La6YS8 (lanthanum yttrium sulfide) (space group I4/mmm, no. 139); TM; density of states within about 0.4 eV of the Fermi energy: 0.453 states/eV per atom
Ti-Al compound Ti7Al6 (space group R-3m, no. 166), neutral V_{Ti} (14-fold site), cell size N_atoms = 52; MS0; density of states within about 0.4 eV of the Fermi energy: 0.771 states/eV per atom
HgTlCl (mercury thallium chloride) (space group P4/nmm, no. 129); HSE12; theoretical E_gap: 0.00 eV
SnSSe (space group Pmc21, no. 26); DFT-LDA; ΔE_f: -0.43 eV atom⁻¹